r2SCAN+rVV10 predicts that the (1-11) surface of AlPSe3S (space group P1) (ending in half a plane of Se over AlP and, on the other side, ending in half a plane of Se over S) has a mean surface energy of 0.57 J/m², a filled surface states above valence top of 0.74 eV and a mean tensile surface stress averaged over directions of 0.0 N/m. r2SCAN gives CoNb4S8(0001) surface (space group P63/mmc) (top layer Co, then 4 S and, on the other side, top layer 4 S, then 4 Nb) a mean surface energy of 0.49 J/m² and a mean tensile surface stress averaged over directions of -0.2 N/m. r2SCAN+rVV10 predicts that S12Sn5Ti3(10-1) surface (space group Pm) (top layer Sn, then S, 2 S and Sn) has a mean surface energy of 0.33 J/m², an empty surface states below conduction bottom of 0.32 eV and a mean tensile surface stress averaged over directions of 0.1 N/m. r2SCAN predicts that Fe2Si2Y(101) surface (space group I4/mmm) (top layer Y, then Fe and, on the other side, top layer Fe, then Si) has a mean surface energy of 1.97 J/m² and a mean tensile surface stress averaged over directions of -0.2 N/m. r2SCAN predicts that Cu4Ge4Nd3(001) surface (space group Immm) (top layer a half-occupied layer of Nd, then 2 Cu and, on the other side, top layer a half-occupied layer of Nd, then NdGe2) has a mean surface energy of 1.38 J/m² and a mean tensile surface stress averaged over directions of 0.9 N/m. r2SCAN predicts that InS4ScZn(110) surface (space group Imma) (top layer a half-occupied layer of Zn, then ScInS4) has a mean surface energy of 0.56 J/m², a filled surface states above valence top of 0.56 eV and a mean tensile surface stress averaged over directions of 0.3 N/m. r2SCAN predicts that the (100) surface of La2Pd3ZnSn4 (space group P-4m2) (ending in LaPd2Sn2 over LaPdZnSn2 and, on the other side, ending in LaPdZnSn2 over LaPd2Sn2) has a mean surface energy of 1.03 J/m² and a mean tensile surface stress averaged over directions of 2.0 N/m. r2SCAN gives Al5Ba2InSr3(0001) surface (space group P-6m2) (top layer a half-occupied layer of Ba, then Al and, on the other side, top layer a half-occupied layer of Ba, then SrIn) a mean surface energy of 0.58 J/m² and a mean tensile surface stress averaged over directions of 0.6 N/m. r2SCAN gives CrO5Se(10-1) surface (space group P-1) (top layer O, then O, O and Se and, on the other side, top layer O, then O and Cr) a mean surface energy of 0.30 J/m² and a mean tensile surface stress averaged over directions of 0.3 N/m. r2SCAN gives CuLa2Pd(001) surface (space group Amm2) (top layer La, then Pd and, on the other side, top layer La, then Cu) a mean surface energy of 0.69 J/m² and a mean tensile surface stress averaged over directions of 1.2 N/m. r2SCAN gives C5NbZr5(20-1) surface (space group C2/m) (top layer Zr, then NbC3 and, on the other side, top layer Zr3C2, then Zr) a mean surface energy of 1.81 J/m² and a mean tensile surface stress averaged over directions of 3.3 N/m. r2SCAN gives MgSi2Y2(100) surface (space group P4/mbm) (top layer Mg, then Si and, on the other side, top layer Si, then Y) a mean surface energy of 1.42 J/m² and a mean tensile surface stress averaged over directions of 0.8 N/m. r2SCAN gives GeSn(10-11) surface (space group P63mc) (top layer a half-occupied layer of Sn, then Sn and Ge and, on the other side, top layer a half-occupied layer of Sn, then Ge) a mean surface energy of 0.90 J/m² and a mean tensile surface stress averaged over directions of 0.9 N/m. r2SCAN gives GaZr5(110) surface (space group Cmmm) (top layer Zr, then Zr and Zr and, on the other side, top layer Zr, then Ga) a mean surface energy of 1.78 J/m² and a mean tensile surface stress averaged over directions of 2.0 N/m. r2SCAN predicts that GaNZr3(001) surface (space group Cmcm) (top layer Zr, then N and, on the other side, top layer ZrGa, then Zr) has a mean surface energy of 2.07 J/m² and a mean tensile surface stress averaged over directions of 3.0 N/m. r2SCAN predicts that InRhU(11-21) surface (space group P-62m) (top layer a half-occupied layer of RhIn, then U and, on the other side, top layer a half-occupied layer of RhIn, then 2 Rh) has a mean surface energy of 1.22 J/m² and a mean tensile surface stress averaged over directions of 0.8 N/m. r2SCAN gives the (111) surface of La6Mg23C (space group Fm-3m) (ending in 3 Mg over Mg and, on the other side, ending in 3 La over 3 Mg) a mean surface energy of 0.84 J/m² and a mean tensile surface stress averaged over directions of 0.2 N/m. r2SCAN gives tetragonal spinel CuMn2O4(101) surface (top layer Mn, then Cu and, on the other side, top layer Cu, then 3 O) a mean surface energy of 1.03 J/m² and a mean tensile surface stress averaged over directions of -0.2 N/m. r2SCAN gives Co3IrZr2(0001) surface (space group R-3m) (top layer a half-occupied layer of Zr, then Ir and, on the other side, top layer a half-occupied layer of Zr, then 3 Co) a mean surface energy of 2.39 J/m² and a mean tensile surface stress averaged over directions of 2.6 N/m. r2SCAN gives GeTi3(101) surface (space group I-4) (top layer Ti, then Ti and Ge and, on the other side, top layer Ti, then Ge) a mean surface energy of 1.89 J/m² and a mean tensile surface stress averaged over directions of 0.7 N/m. r2SCAN predicts that GePt2Sr2(111) surface (space group Fdd2) (top layer a half-occupied layer of SrPt, then Sr) has a mean surface energy of 0.85 J/m² and a mean tensile surface stress averaged over directions of 1.3 N/m. r2SCAN gives the (011) surface of Ho2CuGe6 (space group Amm2) (ending in Ge over Ge and Cu and, on the other side, ending in Ge over Ho, Ge and Ge) a mean surface energy of 0.88 J/m² and a mean tensile surface stress averaged over directions of 1.2 N/m. r2SCAN predicts that BiNi2O6Sn(0001) surface (space group R3) (top layer Bi, then 3 O and, on the other side, top layer Ni, then 3 O and Sn) has a mean surface energy of 0.62 J/m² and a mean tensile surface stress averaged over directions of 1.8 N/m. r2SCAN+rVV10 gives La3ScTe6Y2(001) surface (space group C2/m) (top layer Te, then Sc and, on the other side, top layer La, then Te) a mean surface energy of 0.96 J/m² and a mean tensile surface stress averaged over directions of 0.7 N/m.